Crystal & Symmetry & Case & Functional & Remark & Isotropic HFCC of titanium-47 [MHz] & Dipolar hyperfine constant T for ⁴⁷Ti (A∥ = a$_{iso}$ + 2T) [MHz] \\
\hline
tetragonal STO & - & $\mathrm{Co_{Ti}}$, charge 0, spin 1/2, about C1 symmetry, nucleus: Ti with 6 O at 1.89 to 2.04 Å, 3.89 Å from the atom with the most spin & hybrid DFT (HSE06) & hardly checked against measurements for such a metal; some of the distortion may be the host's own & 1.54 & 0.37 \\
anatase TiO2 & I41/amd & vanadium (V, which isn't a vacancy) on Ti's site, charge -1, spin 1, about C2v symmetry, nucleus: Ti with 6 O at 1.88 to 1.99 Å, 3.75 Å from the atom with the most spin, mean of 2 alike & hybrid DFT (HSE06) & hardly checked against measurements for such a metal & 0.73 & 0.14 \\